Calculated properties

DFT-r2SCAN run on Sr6Ag3AlSn2 (space group C2, no. 5), +1% uniaxial strain along [001] finished: wavenumber of the lowest-lying optical phonon at the Brillouin zone centre (negative if imaginary) = 13.17 1/cm
DFT (LDA) run on Cd6Si2N (space group Fm-3m, no. 225) (remark: doubtful: it includes the strain energy of another functional's geometry) finished: formation energy = 0.4 eV/atom
DFT-PBEsol run on Cs4AuCl3 (space group Pm-3m) finished: bulk elastic modulus = 14 GPa
SevenNet-l3i5 (machine-learned potential) run on SrSnF6 (space group R-3) finished: formation energy = -3.1 eV/atom
DFT-HSE06 run on Ti3Mo2Zr3C8 (space group P3m1) finished: V/N = 14 Å³ per atom
DFT-r2SCAN run on Ti5Pd (space group P4/mmm, no. 123) finished: wavenumber of the lowest-lying optical phonon at the Brillouin zone centre (negative if imaginary) = 88.48 1/cm
SevenNet-l3i5 (machine-learned potential) run on CuIn3P2S2 (space group P-4m2, no. 115) finished: Voigt–Reuss–Hill shear modulus = 29.50 GPa, E_VRH = 76.78 GPa, second-order elastic constant C11 = 116.5 GPa, second-order elastic constant C12 = 35.80 GPa, second-order elastic constant C13 = 49.88 GPa, second-order elastic constant C33 = 80.26 GPa
DFT-PBEsol run on GePb10C (space group P3m1) finished: formation energy = 0.6 eV/atom
DFT-r2SCAN run on In2SeI4 (space group I4/mmm, no. 139) finished: density ρ = 4.671 g/cm3, mean distance to the closest neighbouring atom = 3.049 Å, lattice constant a = 8.077 Å, unit-cell parameter c = 8.895 Å, average In-site bond length (8 nearest neighbors) = 3.620 Å
DFT-r2SCAN run on Pd9CdIn2 (space group P-3m1) finished: formation energy = -0.4 eV/atom
PET-OMAD-S (machine-learned potential) run on Ca3Cd2Cu2As4 (space group P-3m1, no. 164) finished: formation energy = -0.7 eV/atom
DFT-HSE06 run on Ba2BiNbO6 (space group C2/m, no. 12) finished: lattice constant a = 10.43 Å, unit cell dimension b = 6.032 Å, unit-cell parameter c = 6.087 Å, density ρ = 7.142 g/cm3, mean distance to the closest neighbouring atom = 2.164 Å, cell angle beta (conventional cell) = 125.2 deg
DFT-r2SCAN run on BaLaZn2Si2 (space group P-3m1, no. 164), -2% biaxial strain in the (0001) plane finished: strain perpendicular to the (0001) plane = 1.174 %
DFT-r2SCAN run on PbSnS3 (space group C2/m) finished: hole effective mass (harmonic mean over directions) = 0.671 mₑ
MACE-MPA-0 (machine-learned potential) run on NiPdAu2In8 (space group I4/mmm, no. 139) finished: formation energy = -0.3 eV/atom
MACE-MPA-0+D3(BJ) (machine-learned potential) run on Ca4N2ClI (space group P-6m2, no. 187), at 2 GPa finished: wavenumber of the lowest-lying optical phonon at the Brillouin zone centre (negative if imaginary) = 71.94 1/cm
DD-r2SCANH run on Cd2Ga2S5 (space group P-3m1, no. 164) finished: computed lowest direct bandgap = 1.926 eV
DFT-HSE06 run on Cd2HfSnO6 (space group R3) finished: highest zone-center phonon frequency of the computed cell = 754.3 1/cm, energy relative to the composition-weighted average of CdSnO3 and CdHfO3 in their R3c forms = -4.369 meV/atom
DFT-r2SCAN run on Mg2Sc6FeCo3 (space group I4mm) finished: V/N = 18 Å³ per atom
PET-OMAD-S (machine-learned potential) run on defect chalcopyrite CdGa2S4 finished: bulk elastic modulus = 40 GPa
DFT-PBEsol run on Cd4ZnHgSe6 (space group Cm) finished: Voigt–Reuss–Hill shear modulus = 16.67 GPa, E_VRH = 45.29 GPa, highest zone-center phonon frequency of the computed cell = 206.3 1/cm, energy relative to the composition-weighted average of Cd2HgSe3 and Cd2ZnSe3 in their P3m1 forms = -1.292 meV/atom, ν_VRH = 0.358, vL (polycrystal) = 3.533 km/s
DFT-HSE06 run on K2PbGeBr6 (space group R3, no. 146) finished: computed lowest direct bandgap = 2.890 eV
PET-MAD-S 1.6 (machine-learned potential) run on Pt3Au2 (space group P-3m1, no. 164) finished: formation energy = 0.0 eV/atom
DFT-HSE06 run on PbSnSSe (space group R3m, no. 160), at 2 GPa (remark: doubtful: the gap is so narrow that the bands may be crossed or inverted) finished: computed lowest direct bandgap = 0.128 eV